Calculated properties

We ran DD-RSH-CAM on PbH₃Cl [Cmc2₁] and found that its calculated smallest direct gap is 6.484 eV.

When GaNbF8 [Amm2] (on the lattice of InNbF8) is calculated with evGW0@r2SCAN, the calculated smallest direct gap is 8.582 eV and the median energy of the optical transitions is 15.71 eV.

When C₄H₄O₂ [P2₁] (at 1 GPa) is calculated with rVV10, the calculated smallest direct gap is 3.324 eV.

When Cd₅OSe₄ [I-4m2] is calculated with mTASK, the calculated smallest direct gap is 1.774 eV.

We ran MVS on CaBi₂ZrO₆ [R3] and found that its calculated smallest direct gap is 3.770 eV.

When Y3In3Se2S4 [P1] is calculated with GW (G0W0@r2SCAN), the calculated smallest direct gap is 1.642 eV.

When C7H6N4S [P-1] is calculated with HSE06+D3(BJ), the calculated smallest direct gap is 2.959 eV.

We ran hybrid DFT (HSE06) on Bi₂WO₆ (bismuth tungsten oxide) [C2/m] (-3% uniaxial strain along [010]) and found that its calculated smallest direct gap is 3.299 eV.